Sr19In9N9 (space group C2/m) / r2SCAN+rVV10 (remark: the magnetic order is undecided) / magnetic moment: 0.01 μB/atom
Mn$_4$Co$_{11}$Ge$_5$ (space group R$\bar{3}$m) / DFT (r2SCAN) / magnetic moment: 1.30 μB/atom
Rh$_5$Ga$_6$ (space group Immm) / DFT (r2SCAN) / magnetic moment: 0.00 μB/atom
Fe$_5$AlSi$_4$ (space group C2/m) / DFT (r2SCAN) / magnetic moment: 0.00 μB/atom
Cu$_3$SiS$_4$ (space group Pmn2$_1$) / hybrid DFT (HSE06) / magnetic moment: 0.12 μB/atom
CuPdSe$_2$ (space group Pmna) / DFT (r2SCAN) / magnetic moment: 0.00 μB/atom
Zr$_2$AsTe$_2$ (space group R$\bar{3}$m) / r2SCAN+D4 / magnetic moment: 0.00 μB/atom
Heusler Fe$_2$TiAl / DFT (r2SCAN) / magnetic moment: 0.29 μB/atom [lab value: Fe2TiAl (phase not stated): saturation moment per atom = 0.0275 μB (4.2 K)]
Cu2HgSnTeS3 (space group Cm) / hybrid DFT (HSE06) / magnetic moment: 0.00 μB/atom
Hf$_2$TaGe$_2$ (space group P4/mbm) / DFT (r2SCAN) / magnetic moment: 0.00 μB/atom
PbBi$_2$Te$_4$ (space group R$\bar{3}$m) / HSE06+D3 / magnetic moment: 0.00 μB/atom
Ta$_4$Ga$_2$N (space group Pbam) / DFT (r2SCAN) / magnetic moment: 0.00 μB/atom
Ce3MgIr8 (space group R3m) / DFT (r2SCAN) / magnetic moment: 0.00 μB/atom
Ba$_4$LaO$_5$ (space group I4) / DFT (r2SCAN) / magnetic moment: 0.00 μB/atom
PdTeSe (space group P3m1) / optB86b-vdW / magnetic moment: 0.00 μB/atom
Mn$_2$Fe$_3$Al$_4$ (space group I4/mmm) / DFT (r2SCAN) / magnetic moment: 0.19 μB/atom